| Formula | Space group | System | Theory | EA [eV] |
|---|---|---|---|---|
| CaN2F2 | C2/m | (001) surface, ending in F over Ca, from the bulk band edges | HSE06 | 1.9 |
| La$_2$NiO$_3$F$_2$ | Cccm, #66 | (131) face, OF-terminated, with F beneath, from the bulk band edges | r²SCAN+U | 2.1 |
| CuC$_5$N$_2$H$_5$I | P$\bar{1}$, #2 | (121) face, I-terminated, with H and 2 H beneath, from the bulk band edges | HSE06 | 4.1 |
| CsNH$_2$SO$_3$ | P2$_1$/c, #14 | (100) face, H-terminated, with O beneath, from the bulk band edges | r2SCAN | 0.3 |